Simulation summary

* trigonal Ru5Pt2Si2Ge2 in P3m1, #156, under an applied pressure of 5 GPa: r2SCAN calculated bandgap 0.00 eV